compound, space group, system, method, remark, Hirshfeld moment of Si (in the bulk) [μB]
Fe, Im-3m, "Si on Fe's site at the 1/2⟨111⟩ edge dislocation, Burgers vector 1/2⟨111⟩, line along ⟨112⟩, glide plane (110), one defect per 7.0 Å of line", RPBE, functionals differ widely in iron, 0.10